Calculated properties

alpha-Al2O3 in R-3c, interstitial Ni, charge +1, spin 1/2, about Ci symmetry, nucleus: Al with 6 O at 1.84 to 1.97 Å, 3.67 Å from the atom with the most spin, mean of 2 alike by DD-PBE0 on HSE06 geometries => aluminum-27 nuclear quadrupole coupling eQV_zz/h 2.10 MHz, Voronoi spin population of the atom 0.001 electrons
wurtzite AlN in P63mc, S on N's site next to Sc on Al's site, charge 0, spin 1/2, about Cs symmetry, nucleus: Al with 3 N at 1.85 to 1.87 Å and 1 S at 2.19 Å, 3.8 Å from the atom with the most spin by HSE06 => aluminum-27 nuclear quadrupole coupling eQV_zz/h 9.52 MHz, η 0.33, Voronoi spin population of the atom 0.024 electrons, net s-electron spin within the atom's projector augmented-wave sphere 0.006 electrons, integrated p spin density inside the atomic PAW sphere 0.008 electrons, integrated d spin density inside the atomic PAW sphere 0.002 electrons